We ran r2SCAN on HSE06 geometries on a Pd-on-Ga substitution (PdGa) in wurtzite GaN (charge -1, spin 1, about Cs symmetry, nucleus: N with 3 Ga at 1.90 to 1.91 Å and 1 Pd at 2.14 Å, 2.14 Å from the atom with the most spin) and found that its ¹⁴N quadrupole coupling constant e²qQ/h is 0.43 MHz and its local spin population from Voronoi analysis is 0.233 electrons.